compound & system & method & remark & initial-state In 1s binding energy relative to the average for indium in the defect-free film [eV] & In 1s binding energy shift without final-state effects, relative to the same atom in the absence of the defect [eV] \\
\hline
reduced-density amorphous InGaZnO4 (ρ = 4.75 g cm⁻³) & In atom (with a share of the trapped electrons; neighbours O at 2.16, 2.19 and 2.23 Å; nearest metal Zn at 2.62 Å; 1.71 Å from the defect) at an O vacancy holding one H (charge -1; as H on metal; the missing O was bonded to 1 In, 1 Ga and 1 Zn; nearest metals In at 1.7 Å, Zn at 1.8 Å, Ga at 2.3 Å, In at 3.7 Å and In at 4.2 Å) & DFT (r2SCAN) & not checked against measurements; a learned potential made the glass; metals trap two of the electrons, and in HSE06 such forms are almost never as stable as charge +1; without the cell's charged background, about 0.2 eV higher per unit of positive charge; with the core hole its sign may differ & 0.11 & -0.33 \\